1. gaseous Te(NH2)(NEtMe), name: amido(ethylmethylamido)tellurium: ωB97X-D3(BJ) Te(center)–N(ligand) distance 2.005 Å, N–Te–N angle 104 degrees